Calculated properties

HSE06 at r2SCAN's lattice gives the Al-Si pair (AlHf–SiHf) in HfO₂ (Pca2₁, orthorhombic) (charge -3, C1 symmetry, local vibrational mode: the 2nd highest of 2) (remark: its lab check passed, but had no case like this; may lie within the host's longitudinal optical band) a harmonic frequency ω of 830 cm-1.

r2SCAN+rVV10 gives La-substituted polar orthorhombic HfO₂ with La on 6.25% of cation sites and 1.56% of the O sites vacant to compensate it ((111) thin film under +1% biaxial strain, one quasirandom Hf₃₀La₂O₆₃ supercell) a mean La charge state from Bader partitioning, positive for electron loss of 2.14 e, a mean Hf charge state from Bader partitioning, positive for electron loss of 2.73 e and a mean O charge state from Bader partitioning, positive for electron loss of -1.37 e.

DD-r2SCAN predicts that a Pt dopant on a Ga site (PtGa) in beta-Ga₂O₃ (lowest formation energy configuration for each q) (remark: not checked against measurements) has a trap level E_t − E_v (0/-) of 4.90 eV, a pressure dependence of the (0/-1) level above E_V, d(E_T − E_V)/dP of 19 meV/GPa and a pressure coefficient of the (0/-1) transition level relative to the conduction band, as depth below the CBM of 25 meV/GPa.

HSE06 ΔSCF on r2SCAN geometries predicts that a Ga atom (neighbours O at 1.85, 1.89, 1.95 and 2.03 Å; H at 1.74 Å; nearest metal Ga at 2.88 Å; 1.74 Å from the defect) at an O vacancy holding two H (charge 0; as two H on metals; the missing O was bonded to 2 In and 2 Ga; nearest metals Ga at 1.8 Å, In at 2.1 Å, Ga at 2.4 Å, In at 2.5 Å and In at 3.6 Å) in a-InGaZnO₄ obtained at a quenching rate of 270 K ps⁻¹ (remark: not checked against measurements; a learned potential made the glass) has a Ga 2p XPS binding energy shift vs. the mean over Ga atoms in the defect-free film of 0.17 eV.

PBEsol + dilute-defect thermodynamics gives Pd₂Al₃ (P3̄m1, trigonal) (off-stoichiometric, +0.2 at.% Pd) (remark: the same calculation in r2SCAN missed its lab check on diffusion in compounds; a lower path may exist) an effective activation energy for diffusion in the basal plane via the Al antisite-vacancy pair at 300 °C (formation + migration) of 4.38 eV, an effective activation energy for diffusion in the basal plane via the Pd antisite-vacancy pair at 300 °C (formation + migration) of 4.28 eV and an effective activation energy for divacancy-mediated diffusion in the basal plane at 300 °C (formation + migration) of 4.13 eV.

r2SCAN-D4//PBE0-D3(BJ) gives the gas-phase reaction Al(vinyl)3 → AlH(vinyl)2 + C2H2 (remark: not checked against measurements) a ΔH_rxn at 298 K of 193.5 kJ/mol.

r2SCAN+rVV10 predicts that the etch step (*Si)2Si(OH)2 + H2O2(g) → (*Si)Si(OH)3 + *Si(OH) (H2O2 breaking the Si-Si back bond; once the site has reacted with 1 H2O) on Si(100)-(2×1) surface with every surface dimer terminated by one H per atom (surface unit cell of 1.18 nm²) has a ZPE correction to the reaction energy (separated reactants → product) of 0.09 eV.

transition-state theory on optB88-vdW//r2SCAN+rVV10 gives the reaction O-H* + MoOF4 → O-MoF4(OH)* on OH-covered wurtzite CoO(0001) (5.7 bridging OH/nm²) as a model for the native oxide on Co (1.40 nm² slab cell, gas phase at 10 Pa) (remark: r2SCAN+rVV10 missed its lab check on sticking probabilities; a higher saddle may lie on the way; includes a rearrangement of the surface; its electronic state is in doubt; other bonds change too; the product can fall back, so it assumes a further step that takes 1 s; this method nearly closes the oxide's gap; with estimated vibrations) a log10 of the net rate per site in s⁻¹ at 150 °C, ignoring competing reactions of -10.6, a log10 of the net rate per site in s⁻¹ at 250 °C, ignoring competing reactions of -8.5, a log10 of the net rate per site in s⁻¹ at 350 °C, ignoring competing reactions of -7.0 and a log10 of the net rate per site in s⁻¹ at 450 °C, ignoring competing reactions of -6.0.

B2GP-PLYP-D3(BJ)//ωB97X-D3(BJ) predicts that ion-pair production in the gas phase (e + SnHCl → SnH⁺ + Cl⁻ + e) (remark: not checked against measurements) has a 0 K thermochemical threshold energy of 7.58 eV.

ωB97M-V//ωB97X-D3(BJ) gives the separation of the isolated, weakly bound cluster anion CF₃OCHF₂⁻ into CF₃OCF₂ and H⁻ (parent molecule: difluoromethyl trifluoromethyl ether) (remark: not checked against measurements) a D(0 K) of 4.13 eV.

PBE0-D3(BJ)//ωB97X-D3(BJ) predicts that the gas-phase dissociative ionization e⁻ + SiMe(NMe2)2 → SiMe(NMe2) + NMe2⁺ + 2 e⁻ (remark: not checked against measurements; a ground state's spin is unsure; the ion is taken intact, though it has a lower isomer) has a 0 K thermochemical threshold energy of 10.96 eV.

HSE06+rVV10 on r2SCAN+rVV10 geometries predicts that a single Ti atom adsorbed on a free-standing 1H-MoS₂ monolayer containing one substitutional Re at one Mo site (adsorption minimum, periodically repeated 81-atom sheet) has a HOMO energy relative to the vacuum level on the atom's side of -4.94 eV and an energy of the lowest unoccupied state referenced to the atom-side vacuum level of -4.01 eV.

hybrid DFT (HSE06) predicts that O at an interstitial site (Oᵢ) in wurtzite AlN (P6₃mc, hexagonal) (charge -1, spin 1/2, about Cs symmetry, nucleus: N with 4 Al at 1.84 to 1.96 Å, 2.41 Å from the atom with the most spin) (remark: this charge is never the stable one) has a smallest-magnitude principal value of the ¹⁴N hyperfine tensor of 18.4 MHz, a ¹⁴N principal hyperfine coupling constant (middle by magnitude) of 18.7 MHz, an A(¹⁴N) principal value (largest in magnitude) of 35.7 MHz and a core-polarization contribution to the ¹⁴N isotropic hyperfine coupling constant of -5.36 MHz.

PBEsol + transition-state theory with r2SCAN vibrations predicts that TiSi₂ (Fddd, orthorhombic) (Si-rich by 0.2 at.%, a < b < c) (remark: the same calculation in r2SCAN missed its lab check on diffusion in compounds; leaves out a mechanism that could be faster; a lower path may exist) has an Arrhenius activation energy of the c-axis mass-transport diffusion coefficient of complete formula units (not a tracer coefficient) at 300 °C of 4.48 eV, a lg(D_∥c/(cm²/s)) for net, non-tracer transport of complete formula units, T = 100 °C of -62.0, a lg(D_∥c/(cm²/s)) for net, non-tracer transport of complete formula units, T = 300 °C of -40.9 and a lg(D_∥c/(cm²/s)) for net, non-tracer transport of complete formula units, T = 400 °C of -35.1.

PBEsol on r2SCAN geometries predicts that an extra Na atom in porous organosilicate glass (SiCOH) with two methyl groups to three Si (charge +1, Fermi level at mid-gap, mean over cells' lowest sites) (remark: not checked against measurements; the glass is a bond-switching model) has an E_sol vs. bulk Na of -1.17 eV and a solution energy relative to a free Na atom of -2.32 eV.

r2SCAN+rVV10 gives the reaction Zr(NMe2)4 → Zr(NMe2)3* + NMe2* (Zr(NMe2)4 = tetrakis(dimethylamido)zirconium) at a full inhibitor layer of acetic acid (bound by AcOH → C2H3O2* + ½ H2; 6.7 per nm²), less one molecule per cell, on bare Cu(111) (1.48 nm² cell) (remark: the inhibitors move aside, over an unknown barrier) a reacting Zr–N bond distance at the saddle point of 3.16 angstrom, a reacting Zr–Cu bond distance at the saddle point of 5.13 angstrom and a reacting N–Cu bond distance at the saddle point of 1.95 angstrom.

r2SCAN+rVV10 predicts that the reaction Ru(tmm)(CO)3 → C7H5O3Ru* + H* (by C-H scission; Ru(tmm)(CO)3 = tricarbonyl(trimethylenemethane)ruthenium) at a full inhibitor layer of acetylacetone (enol) (bound by Hacac → C5H7O2* + ½ H2; 3.3 per nm²) on clean Mo(110) surface (1.54 nm² surface unit cell) has a reacting C–H bond distance at the saddle point of 1.42 angstrom, a reacting H–Mo bond distance at the saddle point of 1.88 angstrom and a reacting C–Mo bond distance at the saddle point of 2.38 angstrom.

DFT (PBEsol) predicts that Ga-doped rocksalt Al₀.₇₅Sc₀.₂₅N with 33.3% of the cation sites substituted (fully relaxed Al₂₀Ga₁₆Sc₁₂N₄₈ supercell, one special quasi-random structure) has a lattice parameter a of 4.226 angstrom.

DFT (r2SCAN) gives Pt on Ti's site in anatase TiO2 (I41/amd) (remark: the spin is unsure) a local magnetic moment on the Pt atom in charge state +4, within its PAW sphere of 0.45 μ_B, a local magnetic moment on the Pt atom in charge state +3, within its PAW sphere of 0.81 μ_B, a local magnetic moment on the Pt atom in charge state +2, within its PAW sphere of 0.66 μ_B and a local magnetic moment on the Pt atom in charge state +1, within its PAW sphere of 0.39 μ_B.

DFT (r2SCAN) predicts that N on O's site in amorphous In-Ga-Zn oxide (In:Ga:Zn = 5:1:6) (charge +1, as N bonded to an O, with O bonded to Zn at 2.02 Å, Zn at 2.11 Å, Zn at 2.15 Å, and N bonded to Zn at 1.98 Å, In at 2.12 Å, In at 2.17 Å) (remark: a learned potential made the glass) has an O–N bond length of 1.506 angstrom, a maximum harmonic wavenumber ν̃_max of the defect atoms, host held fixed of 786 cm-1, a q_Bader of that O of -0.88 e and a q_Bader of that N of -0.86 e.

harmonic transition-state theory on optB88-vdW//rev-vdW-DF2 predicts that the reaction acac* + NH3* → Hacac* + NH2* on Co(0001) (Hacac: acetylacetone (enol), acac: acetylacetonate) (remark: the same calculation in rev-vdW-DF2 missed its lab check on barriers) has a log10 of the forward rate constant in s⁻¹ at 200 °C, per site at unit coverages of 2.6, a log10 of the forward rate constant in s⁻¹ at 300 °C, per site at unit coverages of 4.3, a log10 of the forward rate constant in s⁻¹ at 400 °C, per site at unit coverages of 5.5 and a log₁₀(k_−1/s⁻¹), reverse step, per site with θ = 1 for each reacting adsorbate, T = 300 °C of 10.1.

DFT (r2SCAN) gives a near-interface H interstitial at coherently strained Al₀.₂₅Ga₀.₇₅N on GaN(0001) (5.2 Å into the Al0.25Ga0.75N from interface 2, the N face, (000-1), of GaN against Al0.25Ga0.75N, bonded to 1 Ga + 1 N at charge +1, bonded to 3 Ga at charge -1) (remark: one site in one model; a metastable level in HSE06; the same calculation in HSE06 missed its lab check) a (0/-1) charge transition level above the VBM of GaN of 1.34 eV.

r2SCAN on r2SCAN+rVV10 geometries predicts that the reaction Hf-O + HF → Hf-F + H-O of one molecule with one Hf-O bond in vitreous Hf₂Si₂O₅N₂ (minimum from a search over such bonds) (remark: barely checked against measurements; a learned potential made the glass; probably about 0.2 eV too low, to judge by coupled cluster on molecules; the search is unsure in glasses with a metal; the molecule may have easier ways to react; the attacked bond doesn't fully break) has a ΔE‡ (relative to the separated gas molecule and glass) of -0.60 eV.

DFT (PBEsol) predicts that polar orthorhombic (Pca21) ZrO2 with Gd on 6.25% of the cation sites and compensating vacancies on 1.56% of the O sites ((001) film at +3% biaxial strain, one quasi-random Zr30Gd2O63 cell, uniform polarization reversal through the tetragonal structure) (remark: not checked against measurements; the tetragonal structure is no minimum here, so the path may pass by others) has an energy barrier to polarisation reversal, ΔE_b of 12.4 meV per formula unit, an energy of the polarization-reversed state with respect to the starting state, for a fixed dopant arrangement of 9.5 meV per formula unit and a ½ΔP on switching, c-axis component of 37.8 μC/cm2.

LAK with a full core hole on r2SCAN geometries gives an O atom (neighbours Ga at 1.87 Å (which has 5 O), Zn at 1.97 Å (3 O), Zn at 2.04 Å (4 O), In at 2.40 Å (6 O); 2.4 Å from the defect) at an O vacancy (charge 0; the missing O was bonded to 1 Ga and 3 Zn; nearest metals Zn at 1.5 Å, Zn at 1.6 Å, Zn at 1.6 Å, Ga at 2.7 Å and In at 3.5 Å) in amorphous In-Ga-Zn oxide (In:Ga:Zn = 1:2:1) (1 eV broadening, energy scale calibrated to ZnO's measured peak) (remark: not checked against measurements; a learned potential made the glass) a σ_peak (O K-edge absorption, 1st of 3 peaks) of 1.29 Mb, an absolute height of the 2nd of 3 peaks in the oxygen K-edge absorption spectrum of 0.75 Mb and an O K-edge absorption cross section at the 3rd of 3 peaks of 0.53 Mb.

r2SCAN (VASP) predicts that substitutional Ti on the Si site at the (6,2) double Shockley stacking fault on the (0001) plane in SiC (P6₃mc, hexagonal) (4H polytype, Zhdanov notation read towards the Si face, charge state 0) has a net atomic charge of Ti from Bader analysis, site nearest the fault plane of 1.8 e, a d_min(Ti–C) at the site closest to the fault plane of 1.998 angstrom, an off-center displacement of Ti at the site closest to the fault plane of 0.00 angstrom, a titanium Bader net charge away from the fault (bulk-like site) of 1.8 e, a d_min(Ti–C) far from the fault of 2.001 angstrom and an off-site shift Δr(Ti) at a site remote from the fault of 0.05 angstrom.

DFT (r2SCAN) predicts that LaCu₂Ge₂ (I4/mmm, tetragonal) (relaxed using the r2SCAN functional) has a Sharvin conductance per unit area through the (001) plane of 0.505 ×10¹⁵ S/m², a Sharvin conductance per unit area through the (100) plane of 0.458 ×10¹⁵ S/m², a Sharvin conductance per unit area through the (110) plane of 0.438 ×10¹⁵ S/m², a Sharvin conductance per unit area through the (101) plane of 0.474 ×10¹⁵ S/m² and a Sharvin conductance per unit area through the (111) plane of 0.451 ×10¹⁵ S/m².

r2SCAN on r2SCAN+rVV10 geometries gives an N atom (in C4H10NSi; bonded to 2 C and Si) of reacted SiH3(NEt2) (split into C4H10NSi (on Ir) and 3 × H (on Ir)) on clean Ir(111) surface (surface concentration Γ = 0.98 nm⁻²) (remark: other products may be lower) a ground-state QTAIM charge of N of -1.58 e, a N Bader charge (core-hole state, incl. hole charge) of -1.35 e and a core-hole-induced increase in the adsorbate's Bader electron count (overestimates CT) of 0.74.

transition-state theory on r2SCAN+rVV10 gives MoCl5 adsorbed on a full inhibitor layer of acetic acid (bound by AcOH → C2H3O2* + ½ H2; 7.4 per nm²) on clean W(110) surface (1.48 nm² slab cell, gas phase at 10 Pa) (remark: not checked against measurements; each molecule is taken to wait as the bound ion; the adsorbed precursor is ionized, so this holds only at about one per cell; with estimated vibrations) a log10(equilibrium coverage) of the molecularly adsorbed species at 400 °C, as a fraction of sites and with reactions neglected of -0.4.

r2SCAN ΔSCF predicts that H at an interstitial site (Hᵢ) in sinoite (Si₂N₂O) (charge -1, atom: O with 2 Si at 1.61 to 1.66 Å, 2.2 Å from the defect) (remark: such values missed their lab check) has a binding-energy shift of the O 1s photoemission peak from its position in the defect-free material of -1.49 eV, an initial-state contribution to the O 1s core-level shift relative to the perfect crystal of -1.37 eV and a final-state contribution to the O 1s core-level shift relative to the perfect crystal of -0.12 eV.

PBEsol ΔSCF on r2SCAN geometries gives Ga on Hf's site next to interstitial H in HfZrO4 (Pc) (polar orthorhombic phase, Hf and Zr in alternate (001) planes, charge -2, atom: O with 1 Ga at 1.97 Å, 2 Zr at 2.16 to 2.58 Å and 1 Hf at 2.28 Å, 2.0 Å from the defect) (remark: such values missed their lab check) an O 1s BE shift referenced to the same crystallographic site in the pristine host of -0.41 eV and an O 1s core-level binding energy shift relative to the average over O sites in the perfect crystal of -0.64 eV.

r2SCAN+rVV10 gives wurtzite AlN with Yb replacing Al at the 180° domain wall on (101̄0) (inversion boundary IDB* with zigzag structure, defect with q = 0, periodic wall area 93 Å² per defect, wall moved without bending) (remark: not checked against measurements) an energy barrier for the domain wall to step through the defect in the easier direction of 3.225 eV, a ΔE‡ of the domain-wall step through the defect, harder direction of 3.345 eV, an overall energy barrier for the domain wall to pass the defect, easier direction of 3.307 eV, a highest overall energy barrier for domain-wall motion past the defect in the harder direction of 3.345 eV and a domain-wall propagation barrier in the absence of the defect, at equal wall area of 3.109 eV.